First-principles data

At the r2SCAN+D3(BJ) level, SnPtS3Se (Cm) (+3% [001] uniaxial strain) shows a frequency of the lowest Γ-point optical mode (negative values denote imaginary frequencies) of 93.32 1/cm.
According to DFT (LDA), Y4GaSi3 (Cm) has an average volume per atom of 21.0 Å^3/atom.
According to HISS, Al3GaN2As2 (Amm2) has an average volume per atom of 15.6 Å^3/atom.
At the DFT (PBEsol) level, MnNi5 (Cmmm) ([100], [010] shear strain component = +1.12%) (remark: without LO-TO splitting) shows a maximum zone-center phonon frequency (no LO-TO splitting) of 292 1/cm.